DFT results

monoclinic Ag4Al3GaS8 (C2, #5) was studied in r²SCAN, where its ΔH_mix relative to AgGaS2 (I-42d) and AgAlS2 (I-42d) equals 0.697 meV per atom.

monoclinic Ag2AlGaS4 (C2, #5) was studied in HSE, where its ΔH_mix relative to AgGaS2 (I-42d) and AgAlS2 (I-42d) equals 1.080 meV per atom.